Calculated properties

Formula & System & Functional & Remark & Result \\
\hline
amorphous InGaZnO4 & Zn atom (with a share of the trapped electrons; neighbours O at 2.01, 2.01 and 2.26 Å; nearest metal Zn at 2.44 Å; 2.42 Å from the defect) at an O vacancy (charge 0; the missing O was bonded to 1 Ga and 2 Zn; nearest metals Zn at 1.8 Å, Zn at 2.4 Å, Ga at 3.5 Å, Zn at 3.6 Å and Zn at 3.6 Å) & LAK on r²SCAN geometries & such values missed their lab check; a learned potential made the glass; it may ionize in a larger cell; includes a lasting rearrangement of the glass & quadrupole coupling C_Q of ⁶⁷Zn 23.0 MHz; field-gradient asymmetry η 0.30 \\
amorphous ternary oxide containing indium and zinc in a mole ratio of 1 to 5 & Zn atom (bonded to 4 O; 3.61 Å from the defect) at an O vacancy (charge +2; the missing O was bonded to 2 In and 2 Zn; nearest metals In at 1.8 Å, Zn at 2.2 Å, Zn at 2.5 Å, In at 2.9 Å and Zn at 3.2 Å) & HSE06 on r²SCAN geometries & such values missed their lab check; a learned potential made the glass & quadrupole coupling C_Q of ⁶⁷Zn -12.9 MHz \\
amorphous ternary oxide containing gallium and zinc in a mole ratio of 5 to 1 & Zn atom (bonded to 4 O at 1.97 to 2.10 Å), defect-free quenched configuration #2 & DFT-r2SCAN & such values missed their lab check; a learned potential made the glass & quadrupole coupling C_Q of ⁶⁷Zn 16.6 MHz; field-gradient asymmetry η 0.18 \\
amorphous ternary oxide containing indium and zinc in a mole ratio of 1 to 3 & Zn atom (bonded to 4 O; 3.25 Å from the defect) at an O vacancy holding two H (charge 0; as two H on metals; the missing O was bonded to 1 In and 3 Zn; nearest metals Zn at 2.1 Å, Zn at 2.1 Å, Zn at 2.3 Å, In at 2.3 Å and Zn at 3.2 Å) & HSE06 on r²SCAN geometries & such values missed their lab check; a learned potential made the glass & quadrupole coupling C_Q of ⁶⁷Zn 17.4 MHz \\
amorphous ternary oxide containing indium and zinc in a mole ratio of 1 to 1 & Zn atom (bonded to 4 O at 1.90 to 2.03 Å), defect-free quenched configuration #1 & r²SCAN with semicore states & such values missed their lab check; a learned potential made the glass & quadrupole coupling C_Q of ⁶⁷Zn -21.5 MHz \\
amorphous In-Ga-Zn oxide (In:Ga:Zn = 4:2:3) & Zn atom (with a share of the trapped electrons; neighbours O at 1.96, 1.96 and 2.05 Å; nearest metal In at 2.74 Å; 2.91 Å from the defect) at interstitial H (charge -1; as a hydroxyl; nearest metals Zn at 2.3 Å, Ga at 2.5 Å, Zn at 2.6 Å, In at 2.8 Å and Zn at 2.9 Å) & HSE06 on r²SCAN geometries & such values missed their lab check; a learned potential made the glass; it may ionize in a larger cell; metals trap two of the electrons, and in HSE06 such forms are almost never as stable as charge +1; includes a lasting rearrangement of the glass & quadrupole coupling C_Q of ⁶⁷Zn -14.2 MHz; field-gradient asymmetry η 0.36 \\
amorphous In-Ga-Zn oxide (In:Ga:Zn = 2:2:1) & Zn atom (bonded to 4 O at 1.92 to 2.02 Å), defect-free, quenched sample 8 & HSE06 on r²SCAN geometries & such values missed their lab check; a learned potential made the glass & quadrupole coupling C_Q of ⁶⁷Zn 15.7 MHz \\
a-In–Ga–Zn–O with cation ratio In:Ga:Zn = 1:1:4 & Zn atom (bonded to 5 O at 2.02 to 2.23 Å), defect-free quenched configuration #2 & DFT-r2SCAN & such values missed their lab check; a learned potential made the glass & quadrupole coupling C_Q of ⁶⁷Zn 9.5 MHz; field-gradient asymmetry η 0.30 \\